With r²SCAN, we obtain for Mo<sub>3</sub>Ti<sub>2</sub>Si<sub>3</sub> (I4/m) a density of 6.70 g/cm³, a formation energy ΔE<sub>cp</sub> relative to the most competing phases of -19 meV atom⁻¹, an E<sub>coh</sub> of 5.65 eV atom⁻¹ and a DOS(E<sub>F</sub>) of 0.64 per eV per atom. Calculations on Hg<sub>5</sub>Ni<sub>2</sub>Sc<sub>4</sub> (P2/m) with r²SCAN yield a density of 9.99 g/cm³, a formation energy ΔE<sub>cp</sub> relative to the most competing phases of -12 meV atom⁻¹, an E<sub>coh</sub> of 2.96 eV atom⁻¹ and a DOS(E<sub>F</sub>) of 0.56 per eV per atom. Calculations on TiCu<sub>4</sub>S<sub>4</sub> (I-42m) with r2SCAN+rVV10 yield a density of 4.68 g/cm³, a formation energy ΔE<sub>cp</sub> relative to the most competing phases of -39 meV atom⁻¹ and an E<sub>coh</sub> of 4.47 eV atom⁻¹. With r2SCAN+rVV10, we obtain for Pt<sub>7</sub>Mn (Fm-3m) a density of 19.67 g/cm³, a formation energy ΔE<sub>cp</sub> relative to the most competing phases of 1 meV atom⁻¹, an E<sub>coh</sub> of 6.06 eV atom⁻¹ and a DOS(E<sub>F</sub>) of 1.13 per eV per atom. Calculations on CO<sub>2</sub> (P4<sub>2</sub>/mnm) with rev-vdW-DF2 yield a density of 1.64 g/cm³ and a formation energy ΔE<sub>cp</sub> relative to the most competing phases of 7 meV atom⁻¹. In experiments on CO2 (dry ice, Pa-3), the density is 1560 kg/m³. With r²SCAN, we obtain for Th2Ru (I4/mcm) (no spin) a density of 12.28 g/cm³, an E<sub>coh</sub> of 6.40 eV atom⁻¹ and a DOS(E<sub>F</sub>) of 0.905 per eV per atom. With r2SCAN+rVV10, we obtain for SnHgAg<sub>2</sub>S<sub>4</sub> (Pmn2<sub>1</sub>) a density of 5.67 g/cm³, a formation energy ΔE<sub>cp</sub> relative to the most competing phases of 17 meV atom⁻¹ and an E<sub>coh</sub> of 3.15 eV atom⁻¹. When SnHgAg2S4 (orthorhombic) is measured, the density is 5.774 g/cm³ (calculated from lattice parameters, X-ray). With r2SCAN+rVV10, we obtain for Li2ZnGeO4 (Pc) a density of 4.19 g/cm³, a formation energy ΔE<sub>cp</sub> relative to the most competing phases of -14 meV atom⁻¹ and an E<sub>coh</sub> of 4.60 eV atom⁻¹. With r2SCAN+rVV10, we obtain for V<sub>2</sub>SnO<sub>6</sub> (P-31m) a density of 5.66 g/cm³, a formation energy ΔE<sub>cp</sub> relative to the most competing phases of 41 meV atom⁻¹ and an E<sub>coh</sub> of 5.78 eV atom⁻¹. Calculations on Sn<sub>3</sub>Ni<sub>4</sub>Si (P2<sub>1</sub>/m) with r²SCAN yield a density of 8.29 g/cm³, a formation energy ΔE<sub>cp</sub> relative to the most competing phases of 115 meV atom⁻¹, an E<sub>coh</sub> of 4.32 eV atom⁻¹ and a DOS(E<sub>F</sub>) of 0.27 per eV per atom. With rev-vdW-DF2, we obtain for BiAs (R3m) a density of 8.33 g/cm³, a formation energy ΔE<sub>cp</sub> relative to the most competing phases of -28 meV atom⁻¹ and a DOS(E<sub>F</sub>) of 0.04 per eV per atom. With HSE, we obtain for TiTbO<sub>3</sub>Br (C2/m) a density of 5.84 g/cm³ and a formation energy ΔE<sub>cp</sub> relative to the most competing phases of 2 meV atom⁻¹. With r2SCAN+rVV10, we obtain for InSiTe<sub>3</sub> (R-3) a density of 5.56 g/cm³, a formation energy ΔE<sub>cp</sub> relative to the most competing phases of -38 meV atom⁻¹ and an E<sub>coh</sub> of 3.27 eV atom⁻¹. Calculations on Lu8Bi7SbO32 (C2) with r2SCANh yield a density of 9.76 g/cm³ and a formation energy ΔE<sub>cp</sub> relative to the most competing phases of 11 meV atom⁻¹. Calculations on TiZnLa<sub>2</sub>O<sub>6</sub> (P2<sub>1</sub>/c) with r²SCAN yield a density of 6.54 g/cm³, a formation energy ΔE<sub>cp</sub> relative to the most competing phases of -2 meV atom⁻¹ and an E<sub>coh</sub> of 6.37 eV atom⁻¹. Calculations on Th<sub>3</sub>P<sub>2</sub>Te (P-3m1) with r²SCAN yield a density of 8.97 g/cm³, a formation energy ΔE<sub>cp</sub> relative to the most competing phases of 21 meV atom⁻¹, an E<sub>coh</sub> of 6.07 eV atom⁻¹ and a DOS(E<sub>F</sub>) of 0.54 per eV per atom. Calculations on LiScSe<sub>2</sub>O<sub>8</sub> (I-4) with r²SCAN yield a density of 4.40 g/cm³, a formation energy ΔE<sub>cp</sub> relative to the most competing phases of 85 meV atom⁻¹ and an E<sub>coh</sub> of 4.33 eV atom⁻¹. Calculations on ZnPt<sub>3</sub>Tb<sub>4</sub> (Pm) with r²SCAN yield a density of 11.92 g/cm³, a formation energy ΔE<sub>cp</sub> relative to the most competing phases of -5 meV atom⁻¹ and a DOS(E<sub>F</sub>) of 0.61 per eV per atom. With r²SCAN, we obtain for V<sub>2</sub>Ta (I4/mmm) a density of 10.18 g/cm³, a formation energy ΔE<sub>cp</sub> relative to the most competing phases of 129 meV atom⁻¹, an E<sub>coh</sub> of 5.74 eV atom⁻¹ and a DOS(E<sub>F</sub>) of 1.04 per eV per atom. With r²SCAN, we obtain for ScBiBa<sub>2</sub>O<sub>6</sub> (Fm-3m) a density of 7.04 g/cm³, a formation energy ΔE<sub>cp</sub> relative to the most competing phases of -98 meV atom⁻¹ and an E<sub>coh</sub> of 5.42 eV atom⁻¹. With r²SCAN, we obtain for Pd<sub>4</sub>YLa (Cmcm) a density of 8.91 g/cm³, a formation energy ΔE<sub>cp</sub> relative to the most competing phases of 33 meV atom⁻¹, an E<sub>coh</sub> of 4.93 eV atom⁻¹ and a DOS(E<sub>F</sub>) of 0.28 per eV per atom. Calculations on Ag<sub>3</sub>SrAs<sub>2</sub> (C2/m) with r2SCAN+rVV10 yield a density of 7.35 g/cm³, a formation energy ΔE<sub>cp</sub> relative to the most competing phases of 32 meV atom⁻¹, an E<sub>coh</sub> of 3.38 eV atom⁻¹ and a DOS(E<sub>F</sub>) of 0.22 per eV per atom. With LDA, we obtain for Nb<sub>3</sub>S<sub>2</sub> (I4/mmm) a density of 7.15 g/cm³, a formation energy ΔE<sub>cp</sub> relative to the most competing phases of 115 meV atom⁻¹ and a DOS(E<sub>F</sub>) of 0.49 per eV per atom. With r2SCAN+rVV10, we obtain for PdMgCe (P-62m) a density of 6.54 g/cm³, a formation energy ΔE<sub>cp</sub> relative to the most competing phases of -15 meV atom⁻¹, an E<sub>coh</sub> of 4.09 eV atom⁻¹ and a DOS(E<sub>F</sub>) of 0.97 per eV per atom. Calculations on PtKSb<sub>2</sub> (R3m) with r2SCAN+rVV10 yield a density of 6.96 g/cm³, a formation energy ΔE<sub>cp</sub> relative to the most competing phases of 16 meV atom⁻¹, an E<sub>coh</sub> of 3.69 eV atom⁻¹ and a DOS(E<sub>F</sub>) of 0.30 per eV per atom. Calculations on Al<sub>3</sub>U<sub>2</sub>Si (R-3m) with r²SCAN yield a density of 8.61 g/cm³, a formation energy ΔE<sub>cp</sub> relative to the most competing phases of 12 meV atom⁻¹, an E<sub>coh</sub> of 4.71 eV atom⁻¹ and a DOS(E<sub>F</sub>) of 0.55 per eV per atom. With r²SCAN, we obtain for V<sub>3</sub>Ga<sub>2</sub>O<sub>8</sub> (P6<sub>3</sub>mc) a density of 5.22 g/cm³, a formation energy ΔE<sub>cp</sub> relative to the most competing phases of 12 meV atom⁻¹ and an E<sub>coh</sub> of 5.70 eV atom⁻¹. With r2SCAN+rVV10, we obtain for CoLaSi (P4/nmm) a density of 6.33 g/cm³, a formation energy ΔE<sub>cp</sub> relative to the most competing phases of -66 meV atom⁻¹, an E<sub>coh</sub> of 5.32 eV atom⁻¹ and a DOS(E<sub>F</sub>) of 0.29 per eV per atom. Calculations on Rh<sub>5</sub>ThAs<sub>2</sub> (Immm) with r²SCAN yield a density of 11.25 g/cm³, a formation energy ΔE<sub>cp</sub> relative to the most competing phases of 13 meV atom⁻¹, an E<sub>coh</sub> of 5.61 eV atom⁻¹ and a DOS(E<sub>F</sub>) of 0.37 per eV per atom. Calculations on YNi2Si (Pnma) with GGA-PBEsol yield a density of 6.59 g/cm³, a formation energy ΔE<sub>cp</sub> relative to the most competing phases of -3 meV atom⁻¹ and a DOS(E<sub>F</sub>) of 0.47 per eV per atom. Calculations on In2HfBr6 (R-3) with r2SCAN+rVV10 yield a density of 5.19 g/cm³, a formation energy ΔE<sub>cp</sub> relative to the most competing phases of 5 meV atom⁻¹ and an E<sub>coh</sub> of 3.56 eV atom⁻¹. With r2SCAN+rVV10, we obtain for RbNbO<sub>5</sub>AsCl (P4/nmm) a density of 3.61 g/cm³, a formation energy ΔE<sub>cp</sub> relative to the most competing phases of 26 meV atom⁻¹ and an E<sub>coh</sub> of 5.07 eV atom⁻¹.